DFT results

W2MoSi6 [C222] was studied in DFT (r2SCAN), where its computed ε(lowest unoccupied) − ε(highest occupied) equals 0.021 eV.